First-principles data

[r²SCAN] Si3N4, Si knock-on, β-Si3N4 type, PKA coordinated by 4 N, 182-atom supercell, 0 K, recoil direction about 3° from [11-20] and 25° from the direction to a bonded neighbor, impact parameter 0.7 Å with the N atom 1.6 Å ahead, PKA energy 39.1 eV, single trajectory (remark: not checked against measurements): stored energy of the relaxed damage = 10.12 eV
[PBEsol on r²SCAN geometries] Al2O3, O knock-on, corundum structure, PKA coordinated by 4 Al, 190-atom supercell at 0 K, recoil direction [-0.23 1 -0.77 0.51], 55° from the direction to a bonded neighbor, impact parameter 0.7 Å with the O atom 2.6 Å ahead, single trajectory, PKA energy 39.1 eV (remark: not checked against measurements): stored energy of the relaxed damage = 10.63 eV